Simulation summary

HSE gives tetragonal SnHg3Se4 in I-42m (+2% uniaxial strain parallel to [100]) a c-axis lattice parameter of 12.53 Å, a density ρ of 6.785 g/cm³, a mean nearest-neighbor separation of 2.715 Å, a shortest Sn nearest-neighbour distance of 2.883 Å, a largest Sn–ligand distance in the first coordination shell of 2.883 Å and a mean transverse normal strain of -0.876 %.
rev-vdW-DF2 predicts that SnZnS2 in P63mc has a theoretical bandgap of 0.97 eV.
SevenNet-l3i5 (machine-learned potential) gives Cd2PbS3 in I4/mmm a ΔH_f of -0.49 eV atom⁻¹.
WC gives hexagonal VIrSi in P-62m a N(E) within ~0.2 eV of E_F of 0.931 states/eV per atom, a spin polarization near E_F of 34.00 % and a largest local magnetic moment (spin contribution) of 0.951 Bohr magnetons.
HSE06+D3(BJ) predicts that AgSb2Cl12 in P-1 has a cell volume per atom of 25.6 Å3/atom.
r²SCAN gives trigonal Pd2In3 in P-3m1 (-2.4% (0001) biaxial strain) an out-of-plane strain ε_⊥ for the (0001) orientation of 1.739 %.
r²SCAN predicts that monoclinic K2HgSnS4 in C2 has a ΔH_f of -0.89 eV atom⁻¹.
GGA-PBEsol predicts that orthorhombic Hf3Ti2In3 in Immm (sheared by +1.2% between the [001] and [100] axes) has a N(E) within ~0.2 eV of E_F of 0.810 states/eV per atom, an E_strained − E_unstrained of 0.677 meV atom⁻¹ and a stress in shear of 0.909 GPa.
LDA gives tetragonal O in I4/mmm (4 GPa) a cell volume per atom of 8.9 Å3/atom.
MN12-SX predicts that MgHgZn2Te4 in Amm2 (+2% biaxial strain in the (010) plane, other dimensions held) has a theoretical bandgap of 1.17 eV.
GGA-PBEsol predicts that CdZn4Se3Te2 in Cm (-0.8% biaxial strain in the (001) plane) has a m_e* of 0.08 m_e.
vdW-DF2 gives rhombohedral PbNiC2O6 in R-3m (2.5 GPa) a largest local magnetic moment (spin contribution) of 1.645 Bohr magnetons.